First-principles data

Within r2SCAN, for the best-conducting or the mean polarisation, HfTa3N4 (space group Pm-3m, No. 221) (remark: above a zero of ε1 at 4.27 eV that is too damped to count) is found to have an energy of the lowest plasmon for the best-conducting or the mean polarisation of 19.65 eV.
Within r2SCAN+rVV10, CdGa4Sb4S (space group R3m, No. 160) is found to have a lattice thermal conductivity along a at 300 K by the Boltzmann equation in r2SCAN of 14.33 W/(m K), a lattice thermal conductivity along b at 300 K by the Boltzmann equation in r2SCAN of 14.33 W/(m K), a lattice thermal conductivity along c at 300 K by the Boltzmann equation in r2SCAN of 9.44 W/(m K), a free path beyond which half of the heat is carried at 300 K by the Boltzmann equation in r2SCAN of 153.8 nm, a mean lattice thermal conductivity with one isotope of each element at 300 K by the Boltzmann equation in r2SCAN of 12.92 W/(m K) and a share of the heat-carrying phonons' scattering that is by four-phonon collisions at 300 K by the Boltzmann equation in r2SCAN of 17.0 %.